First-principles data

According to r²SCAN, monoclinic ordered SrZn₀.₅Cd₁.₅AlSi [No. 5] has a density of states within about 0.2 eV of the Fermi level of 0.239 states/eV per atom.

At the r²SCAN level, MoCoNi2Al2 [I4/mmm] shows a density of states within about 0.4 eV of the Fermi level of 0.485 states/eV per atom, a spin polarisation near the Fermi level of 14.86 % and a largest spin moment on one atom of 1.393 μB.

According to vdW-DF3-opt1, monoclinic ordered ZnSi₀.₅Ge₀.₅N₂ [No. 7] has a hole mass (harmonic mean over directions) of 1.075 m_e.

According to GGA-PBEsol, orthorhombic ordered Ga₀.₅Al₀.₅N [No. 25] has a formation energy of -1.0 eV/atom.

According to HSE, AgZrTa [Cmme] (remark: doubtful: it includes the strain energy of another functional's geometry) has a formation energy of 0.1 eV/atom.

According to HSE, trigonal Ti₆P [No. 162] has a density of states within about 0.2 eV of the Fermi level of 0.391 states/eV per atom, a shear modulus (Hill average) of 73.30 GPa, a Young's modulus (Hill average) of 182.3 GPa, an elastic constant C11 of 240.6 GPa, an elastic constant C12 of 64.49 GPa and an elastic constant C13 of 65.22 GPa.

At the DFT-LDA level, SrCu2GeP [I4mm] shows a formation energy of -0.6 eV/atom.

At the GGA-PBEsol level, cubic TaRuNiAl [No. 216] shows a lowest optical phonon at the zone centre (negative if imaginary) of 147.8 cm⁻¹.

At the r²SCAN+SOC level, orthorhombic TiSi₂ [No. 63] (on the lattice of ZrSi2) shows a density of states within about 0.2 eV of the Fermi level of 0.317 states/eV per atom.

According to r²SCAN+D3(BJ), monoclinic BiSb₃S₄Te₂ [No. 8] (+2% uniaxial strain along [010]) has a volume of 28 Å³/atom.

At the r²SCAN level, monoclinic SnSi₂O₆ [No. 5] shows a highest zone-centre vibration of the computed cell of 1081 cm⁻¹ and an energy of mixing from SiO2 and SnO2 in the P3221 structure of 6.615 meV/atom.

At the r²SCAN level, SrPdAs [P63/mmc] shows a density of states within about 0.2 eV of the Fermi level of 0.644 states/eV per atom.